| formula | symmetry | case | theory | remark | substitution energy [eV] |
|---|---|---|---|---|---|
| MgNiAu6 | No. 123 | Cu substituting for Ni, substitution level 1/4 | PET-OMat-S (machine-learned potential) | - | -0.44 |
| moissanite-6H (SiC) | - | Be substituting for Si (site 3 of 3), substitution level 1/24 | r2SCAN+D3(BJ) | - | 3.97 |
| pyrite-type SiN2 | - | Ge substituting for Si, substitution level 1/8 | LDA | doubtful: it includes the strain energy of another functional's geometry | 2.54 |
| W2MoAl3N6 | No. 156 | In substituting for Mo, substitution level 1/4 | PBEsol | - | 2.84 |
| CoAl6Si2 | No. 157 | Ge substituting for Si, substitution level 1/12 | r2SCAN | - | -0.02 |
| SrY3Zn4 | No. 123 | La substituting for Sr, substitution level 1/4 | PET-OMat-S (machine-learned potential) | - | -0.43 |
| rock salt AlN | - | Pd substituting for Al, substitution level 1/27 | PET-OMat-S+D3(BJ) (machine-learned potential) | - | 6.41 |
| Al6P5As | No. 21 | Hg substituting for Al (next to 1 As and 3 P), substitution level 1/24 | HSE06 | doubtful: it includes the strain energy of another functional's geometry | 2.98 |
| Sn2SiGe3 | No. 25 | Bi substituting for Ge (next to 2 Ge and 2 Si), substitution level 1/12 | r2SCAN+SOC | doubtful: it includes the strain energy of another functional's geometry | 1.07 |
| CuSbTe | No. 62 | Zn substituting for Cu, substitution level 1/8 | r2SCAN | - | 0.02 |
| Zr2GaSb3 | No. 115 | Sn substituting for Ga, substitution level 1/4 | HSE06 | - | 0.44 |
| WGe2 | No. 139 | Sn substituting for W, substitution level 1/9 | r2SCAN | - | 3.90 |
| CaMo2Ge2C | No. 123 | N substituting for C, substitution level 1/4 | BEEF-vdW | doubtful: it includes the strain energy of another functional's geometry | -0.89 |
| Mg2NiO4 | No. 74 | Co substituting for Ni, substitution level 1/8 | r2SCAN+rVV10 | - | -0.38 |
| AuInSn | No. 186 | Zn substituting for Au, substitution level 1/8 | PBEsol | - | 0.61 |
| cubic CsYbBr3 | Pm-3m | I substituting for Br, 1 in 24 | HSE06 | - | 0.66 |